Computed values

Within DFT (r2SCAN), an H atom (neighbours Zn at 1.60 Å (which has 3 O), Zn at 1.70 Å (3 O); nearest O at 2.72 and 2.73 Å) at an O vacancy holding one H (charge 0; as H on metal; the missing O was bonded to 4 Zn; nearest metals Zn at 1.7 Å, Zn at 2.1 Å, Zn at 2.2 Å, Zn at 2.7 Å and Ga at 3.2 Å) in amorphous gallium-zinc oxide (1:5 Ga:Zn) (remark: not checked against measurements; a learned potential made the glass; it may ionize in a larger cell; this form is never the stable one in HSE06) is found to have an isotropic ¹H hyperfine coupling of 62.1 MHz, a principal ¹H hyperfine value (smallest in size) of 57.9 MHz, a principal ¹H hyperfine value (middle in size) of 58.3 MHz and a principal ¹H hyperfine value (largest in size) of 70.2 MHz.

An H atom (neighbours Ga at 1.77 Å (which has 4 O), Ga at 1.94 Å (4 O); nearest O at 1.54 and 2.28 Å) at interstitial H (charge 0; as H on metal; nearest metals Ga at 1.8 Å, Ga at 1.9 Å, Ga at 2.4 Å, Ga at 2.9 Å and Ga at 3.0 Å) in a-Ga2O3 was studied in LAK on r²SCAN geometries (remark: a learned potential made the glass; the structure isn't a minimum in HSE06; this form is never the stable one in HSE06), where its isotropic ¹H hyperfine coupling equals 859 MHz, its principal ¹H hyperfine value (smallest in size) equals 850 MHz, its principal ¹H hyperfine value (middle in size) equals 856 MHz and its principal ¹H hyperfine value (largest in size) equals 871 MHz.

Within DFT (r2SCAN), an H atom (neighbours Zn at 1.79 Å (which has 4 O), In at 2.06 Å (4 O); nearest O at 2.43 and 2.52 Å) with the most spin in its sphere at interstitial H (charge 0; as H on metal; nearest metals Zn at 1.8 Å, In at 2.1 Å, In at 2.7 Å, Ga at 3.2 Å and In at 3.5 Å) in melt-quenched amorphous InGaZnO4 (quench rate 270 K/ps) (remark: a learned potential made the glass; the structure isn't a minimum in HSE06; this form is never the stable one in HSE06) is found to have an isotropic ¹H hyperfine coupling of 673 MHz, a principal ¹H hyperfine value (smallest in size) of 670 MHz, a principal ¹H hyperfine value (middle in size) of 672 MHz and a principal ¹H hyperfine value (largest in size) of 677 MHz.

An H atom (neighbours Ga at 2.20 Å (which has 3 O); nearest O at 2.68 and 2.76 Å; H at 0.771 Å) at an O vacancy holding two H (charge +1; as H2; the missing O was bonded to 3 Ga; nearest metals Ga at 1.9 Å, Ga at 2.4 Å, Ga at 2.8 Å, Ga at 3.0 Å and Ga at 3.2 Å) in amorphous In-Ga-Zn oxide (In:Ga:Zn = 1:4:1) was studied in LAK on r²SCAN geometries (remark: not checked against measurements; a learned potential made the glass; this form is never the stable one in HSE06), where its isotropic ¹H hyperfine coupling equals -54 MHz, its principal ¹H hyperfine value (smallest in size) equals -6.0 MHz, its principal ¹H hyperfine value (middle in size) equals -77.7 MHz and its principal ¹H hyperfine value (largest in size) equals -78.3 MHz.

Within HSE06 on r²SCAN geometries, an H atom (neighbours Ga at 1.66 Å (which has 4 O), Zn at 1.78 Å (3 O); nearest O at 2.56 and 2.65 Å) at an O vacancy holding one H (charge 0; as H on metal; the missing O was bonded to 2 Ga and 1 Zn; nearest metals Zn at 1.9 Å, Ga at 2.0 Å, Ga at 2.0 Å, Zn at 2.5 Å and Ga at 3.3 Å) in amorphous gallium-zinc oxide (1:2 Ga:Zn) (remark: not checked against measurements; a learned potential made the glass; it may ionize in a larger cell; this form is never the stable one in HSE06) is found to have an isotropic ¹H hyperfine coupling of 45.4 MHz, a principal ¹H hyperfine value (smallest in size) of 37.0 MHz, a principal ¹H hyperfine value (middle in size) of 39.8 MHz and a principal ¹H hyperfine value (largest in size) of 59.5 MHz.

Within DFT (r2SCAN), an H atom (neighbours Zn at 1.76 Å (which has 4 O), Zn at 1.81 Å (3 O), Zn at 2.11 Å (4 O); nearest O at 2.32 and 2.52 Å) with the most spin in its sphere at interstitial H (charge 0; as H on metal; nearest metals Zn at 1.8 Å, Zn at 1.8 Å, Zn at 2.1 Å, Zn at 2.4 Å and Ga at 3.0 Å) in amorphous In-Ga-Zn oxide (In:Ga:Zn = 1:3:6) (remark: a learned potential made the glass; the structure isn't a minimum in HSE06; this form is never the stable one in HSE06) is found to have an isotropic ¹H hyperfine coupling of 568 MHz, a principal ¹H hyperfine value (smallest in size) of 567 MHz, a principal ¹H hyperfine value (middle in size) of 568 MHz and a principal ¹H hyperfine value (largest in size) of 571 MHz.

An H atom (neighbours Zn at 1.66 Å (which has 4 O), In at 2.22 Å (5 O); nearest O at 2.16 and 2.45 Å) with the most spin in its sphere at interstitial H (charge 0; as H on metal; nearest metals Zn at 1.7 Å, In at 2.2 Å, Zn at 2.3 Å, In at 2.6 Å and Zn at 2.9 Å) in amorphous indium-zinc oxide (1:1 In:Zn) was studied in HSE06 on r²SCAN geometries (remark: a learned potential made the glass; the structure isn't a minimum in HSE06; this form is never the stable one in HSE06), where its isotropic ¹H hyperfine coupling equals 774 MHz, its principal ¹H hyperfine value (smallest in size) equals 771 MHz, its principal ¹H hyperfine value (middle in size) equals 774 MHz and its principal ¹H hyperfine value (largest in size) equals 776 MHz.

Within HSE06 on r²SCAN geometries, an H atom (neighbours Zn at 1.69 Å (which has 3 O), Zn at 1.75 Å (4 O); nearest O at 2.57 and 2.82 Å) at an O vacancy holding one H (charge 0; as H on metal; the missing O was bonded to 1 In and 2 Zn; nearest metals In at 1.6 Å, Zn at 2.2 Å, Zn at 2.4 Å, Zn at 3.1 Å and Ga at 3.4 Å) in amorphous 1:1:2 indium-gallium-zinc oxide (remark: not checked against measurements; a learned potential made the glass; it may ionize in a larger cell; this form is never the stable one in HSE06) is found to have an isotropic ¹H hyperfine coupling of 9.7 MHz, a principal ¹H hyperfine value (smallest in size) of 8.8 MHz, a principal ¹H hyperfine value (middle in size) of 9.3 MHz and a principal ¹H hyperfine value (largest in size) of 10.9 MHz.

An H atom (neighbours Ga at 1.75 Å (which has 4 O), Ga at 2.03 Å (3 O), Ga at 2.19 Å (3 O); nearest O at 2.33 and 2.64 Å) at an O vacancy holding one H (charge 0; as H on metal; the missing O was bonded to 3 Ga; nearest metals Ga at 1.3 Å, Ga at 1.7 Å, Ga at 2.8 Å, Ga at 3.3 Å and Ga at 3.5 Å) in amorphous gallium-zinc oxide (5:1 Ga:Zn) was studied in HSE06 on r²SCAN geometries (remark: not checked against measurements; a learned potential made the glass; this form is never the stable one in HSE06), where its isotropic ¹H hyperfine coupling equals 161 MHz, its principal ¹H hyperfine value (smallest in size) equals 149 MHz, its principal ¹H hyperfine value (middle in size) equals 150 MHz and its principal ¹H hyperfine value (largest in size) equals 183 MHz.

Within HSE06 on r²SCAN geometries, an H atom (neighbours Ga at 1.61 Å (which has 4 O), Ga at 1.75 Å (4 O); nearest O at 2.38 and 2.44 Å) at an O vacancy holding one H (charge 0; as H on metal; the missing O was bonded to 3 Ga; nearest metals Ga at 1.6 Å, Ga at 1.9 Å, Ga at 2.3 Å, Ga at 3.4 Å and Ga at 3.6 Å) in amorphous indium-gallium oxide (1:5 In:Ga) (remark: not checked against measurements; a learned potential made the glass; this form is never the stable one in HSE06) is found to have an isotropic ¹H hyperfine coupling of 9.7 MHz, a principal ¹H hyperfine value (smallest in size) of 8.2 MHz, a principal ¹H hyperfine value (middle in size) of 8.9 MHz and a principal ¹H hyperfine value (largest in size) of 12.2 MHz.

Within DFT (r2SCAN), an H atom (neighbours Zn at 1.63 Å (which has 2 O), Zn at 1.64 Å (3 O); nearest O at 2.76 and 2.82 Å) at an O vacancy holding one H (charge 0; as H on metal; the missing O was bonded to 1 Ga and 3 Zn; nearest metals Zn at 1.7 Å, Zn at 2.0 Å, Ga at 2.2 Å, Zn at 2.7 Å and Ga at 3.3 Å) in amorphous gallium-zinc oxide (1:1 Ga:Zn) (remark: not checked against measurements; a learned potential made the glass; this form is never the stable one in HSE06) is found to have an isotropic ¹H hyperfine coupling of 114 MHz, a principal ¹H hyperfine value (smallest in size) of 112 MHz, a principal ¹H hyperfine value (middle in size) of 113 MHz and a principal ¹H hyperfine value (largest in size) of 118 MHz.

An H atom (neighbours Ga at 1.61 Å (which has 3 O), Ga at 2.00 Å (5 O); nearest O at 2.53 and 2.54 Å) at an O vacancy holding one H (charge 0; as H on metal; the missing O was bonded to 3 Ga; nearest metals Ga at 1.8 Å, In at 2.0 Å, Ga at 2.7 Å, Ga at 3.3 Å and Ga at 3.4 Å) in amorphous indium-gallium oxide (1:1 In:Ga) was studied in HSE06 on r²SCAN geometries (remark: not checked against measurements; a learned potential made the glass; this form is never the stable one in HSE06), where its isotropic ¹H hyperfine coupling equals 31.7 MHz, its principal ¹H hyperfine value (smallest in size) equals 28.6 MHz, its principal ¹H hyperfine value (middle in size) equals 29.3 MHz and its principal ¹H hyperfine value (largest in size) equals 37.2 MHz.